KMnP in No. 129 by DFT (r2SCAN) -> maximum magnon velocity v_max 35 km/s
Zr2Co2Pd in P4/mbm by DFT (r2SCAN) (remark: With all its spins parallel, the crystal lies 1.7 meV per spin above this order in r2SCAN, which is far less than in the model. So its spins don't follow the model, and none of these values can be relied on) -> maximum magnon velocity v_max 92 km/s
FeAgAl2 in P4/mmm by DFT (r2SCAN) (remark: The state that began with all its spins parallel has lost its moments, and lies 92 meV per spin above this order in r2SCAN, which is far less than parallel spins do in the model. So its spins don't follow the model, and none of these values can be relied on) -> maximum magnon velocity v_max 150 km/s
CrCu2Te4 in No. 111 by DFT (r2SCAN) -> maximum magnon velocity v_max 96 km/s
Cr4Mo5 in No. 139 by DFT (r2SCAN) (remark: The state that began with all its spins parallel has lost its moments, and lies 208 meV per spin above this order in r2SCAN, which is far less than parallel spins do in the model. So its spins don't follow the model, and none of these values can be relied on) -> maximum magnon velocity v_max 290 km/s
MnP-type AsRu by DFT (r2SCAN) -> maximum magnon velocity v_max 110 km/s
Y2ZnZr in No. 123 by DFT (r2SCAN) (remark: The state that began with all its spins parallel has lost its moments, and lies 27 meV per spin above this order in r2SCAN, which is far less than parallel spins do in the model. So its spins don't follow the model, and none of these values can be relied on) -> maximum magnon velocity v_max 110 km/s
CaFeRhAs2 in I-4m2 by DFT (r2SCAN) -> maximum magnon velocity v_max 69 km/s
Au4TiY in No. 123 by DFT (r2SCAN) -> maximum magnon velocity v_max 9.4 km/s
Co2WGa in P4/mmm by DFT (r2SCAN) (remark: The state that began with all its spins parallel has lost its moments, and lies 71 meV per spin above this order in r2SCAN, which is far less than parallel spins do in the model. So its spins don't follow the model, and none of these values can be relied on) -> maximum magnon velocity v_max 110 km/s
AuCoLa2N in No. 123 by DFT (r2SCAN) -> maximum magnon velocity v_max 61 km/s
FePdTi2 in No. 123 by DFT (r2SCAN) -> maximum magnon velocity v_max 36 km/s
VNi4Al3 in P4/mmm by DFT (r2SCAN) (remark: The state that began with all its spins parallel has lost its moments, and lies 3.5 meV per spin above this order in r2SCAN, which is far less than parallel spins do in the model. So its spins don't follow the model, and none of these values can be relied on) -> maximum magnon velocity v_max 31 km/s